{"formula": "Pd₂AsTe", "case": "(112̄0) surface slab, ca. 8 Å thick, outermost tellurium exchanged for sulfur", "xc": "TM", "work function [eV]": 5.02}